DFT results

[DFT-r2SCAN] marcasite-type RuP2 in Pnnm: modulus of elasticity in shear = 152 GPa, elastic modulus = 365 GPa